## Mo4W3Nb2 in #164
r²SCAN results
elastic stiffness C11: 424 GPa
elastic stiffness C12: 179 GPa
elastic stiffness C13: 204 GPa
elastic stiffness C33: 382 GPa
elastic stiffness C44: 142 GPa
elastic stiffness C14: -26.1 GPa

## Cu3(PF6)F6 in Im-3m
r²SCAN results
Cu 3d PDOS per atom integrated over occupied states: 8.9
normalized first moment of the occupied Cu 3d projected density of states about E_F: -2.44 eV
P 3p PDOS per atom integrated over occupied states: 0.8
normalized first moment of the occupied P 3p projected density of states about E_F: -8.33 eV
F 2p PDOS per atom integrated over occupied states: 5.6
normalized first moment of the occupied F 2p projected density of states about E_F: -3.81 eV